First-principles data

We ran DFT-r2SCAN on VNi<sub>4</sub>P<sub>16</sub> in C2/c, No. 15 and found that its maximum ρλ over the transport axes is 73.7 ×10⁻¹⁶ Ω m².

When ordered Sr<sub>0.5</sub>Ca<sub>0.5</sub>Cu<sub>2</sub>Al in P-6m2, No. 187 is calculated with DFT-r2SCAN, the maximum ρλ over the transport axes is 41.3 ×10⁻¹⁶ Ω m².

When Pd<sub>5</sub>In<sub>3</sub> in Pbam, No. 55 is calculated with DFT-r2SCAN, the maximum ρλ over the transport axes is 17.4 ×10⁻¹⁶ Ω m².

We ran DFT-r2SCAN on MgZn2-type ThMn<sub>2</sub> and found that its maximum ρλ over the transport axes is 19.8 ×10⁻¹⁶ Ω m² and its transport spin polarization is -5 %.

We ran DFT-r2SCAN on Fe<sub>2</sub>Al in I4/mmm, No. 139 and found that its maximum ρλ over the transport axes is 10.8 ×10⁻¹⁶ Ω m² and its transport spin polarization is 70 %.

We ran DFT-r2SCAN on Sr<sub>5</sub>In<sub>2</sub> in Ibam, No. 72 and found that its maximum ρλ over the transport axes is 557 ×10⁻¹⁶ Ω m².

We ran DFT-r2SCAN on SrLa<sub>2</sub>YCo in P4/mmm, No. 123 and found that its maximum ρλ over the transport axes is 23.6 ×10⁻¹⁶ Ω m².

We ran DFT-r2SCAN on Cu<sub>2</sub>Au<sub>8</sub>Al in C2/m, No. 12 and found that its maximum ρλ over the transport axes is 11.6 ×10⁻¹⁶ Ω m².